Calculated properties

## Hf2ZrAg in P4/mmm
WC results
density of states within about 0.2 eV of the Fermi level: 0.779 states/eV per atom
mean Fermi velocity: 3.059 10⁵ m/s

## ordered Mg0.25Hg0.25Zn0.5Te in R3m
DFT (PBEsol) results
elastic Debye temperature: 178.8 K

## ordered In0.2Al0.8As0.2Sb0.8 in R3m, uniaxial strain ∥ [11-20]: +1.5%, transverse dimensions constant
HSE03 results
theoretical band gap: 0.32 eV

## ordered HgS0.25Se0.75 in Cm
DFT (PBEsol) results
formation energy: -0.20 eV/atom

## BaNi3 in R-3m, uniaxial [0001] strain of -2%
DFT (PBEsol) results
remark: without LO-TO splitting
highest zone-center phonon frequency: 271 cm-1

## Mg3ZnO4 in Pm-3m, +2% biaxial strain in the (001) plane, other dimensions held
N12-SX results
theoretical smallest direct gap: 5.139 eV

## TiSn2Se6 in P-31m, on the lattice of TiSn2S6
rVV10 results
density of states within about 0.2 eV of the Fermi level: 0.463 states/eV per atom

## Ge2MnTe4 in C2/m
MACE-MPA-0 (machine-learned potential) results
shear modulus (Hill average): 11.63 GPa
Young's modulus (Hill average): 31.27 GPa
highest zone-centre vibration of the computed cell: 184.1 cm⁻¹
Poisson's ratio (Hill average): 0.344
longitudinal speed of sound in a polycrystal: 2.831 km/s
transverse speed of sound in a polycrystal: 1.380 km/s